* clean Mo(110) compared with amorphous Ta₂O₅ with an OH density of 4.7 nm⁻², initial uptake of MoOCl4 with no inhibitor, precursor at 10 Pa: transition-state theory on rev-vdW-DF2//r²SCAN+rVV10 (no better than guessing on published processes) (remark: this method missed its lab check on sticking probabilities; first steps on ideal surfaces, not a film's selectivity; one patch of a glass that a learned potential made; the slab has a lower form; this approach missed its lab check on selectivity; uptake on Mo(110) may be too high) log10 of the uptake rate on Mo(110) over that on Ta2O5 (250 °C) 0.0, log10 of the uptake rate on Mo(110) over that on Ta2O5 (400 °C) 0.0, log10 of the uptake rate on Mo(110) over that on Ta2O5 (550 °C) 0.0